{"formula": "chromium tin oxide (CrSnO₂)", "sg": "#194", "xc": "HISS", "lowest optical phonon frequency at Γ (imaginary shown as negative) [cm^-1]": 44.59}
{"formula": "EuMg2Au", "sg": "Cmcm", "xc": "MACE-MPA-0 (machine-learned potential)", "bulk modulus B [GPa]": 41}
{"formula": "GeO₄Pt", "sg": "#109", "xc": "r2SCAN", "lowest optical phonon frequency at Γ (imaginary shown as negative) [cm^-1]": 71.22}
{"formula": "aluminum gallium zinc oxide (AlGaZnO₄)", "sg": "#160", "xc": "HSE06", "calculated electronic band gap [eV]": 3.78}